Calculated properties

SrIn2USe4 (space group P2/m) | r2SCAN+rVV10 | calculated direct gap Eg^dir: 0.67 eV | calculated SOC-corrected band gap: 0.29 eV
Pr2GeI2 (space group No. 164) | r2SCAN+rVV10 (remark: 4f levels left out) | calculated direct gap Eg^dir: 0.47 eV
YPm2Li3S6 (space group No. 12) | DFT-HSE06 (remark: 4f levels left out) | calculated direct gap Eg^dir: 3.20 eV
W2NiLa2Ra2O12 (space group No. 166) | DFT-HSE06 | calculated direct gap Eg^dir: 4.10 eV | calculated SOC-corrected band gap: 4.05 eV
Ca9B2C4Cl8 (space group No. 63) | DFT-r2SCAN | calculated direct gap Eg^dir: 1.66 eV
C13H17N7O (space group P-1) | r2SCAN+rVV10 | calculated direct gap Eg^dir: 3.27 eV
CsB5O6(OH)4·2H2O (space group No. 15) | DFT-HSE06 | calculated direct gap Eg^dir: 7.63 eV | calculated SOC-corrected band gap: 7.63 eV
NpCe3Rb3S8 (space group No. 166) | DFT-HSE06 | calculated direct gap Eg^dir: 2.44 eV
Co2BiTlCl8 (space group No. 148) | DFT-HSE06 | calculated direct gap Eg^dir: 4.00 eV | calculated SOC-corrected band gap: 3.37 eV
NpSrKO4 (space group No. 107) | DFT-HSE06 | calculated direct gap Eg^dir: 3.25 eV
Ga9KFr2 (space group No. 119) | DFT-HSE06 | calculated direct gap Eg^dir: 0.71 eV | calculated SOC-corrected band gap: 0.50 eV | calculated spin-orbit-corrected direct band-gap energy: 0.69 eV
MoBa3O6 (space group No. 12) | DFT-r2SCAN | calculated direct gap Eg^dir: 2.76 eV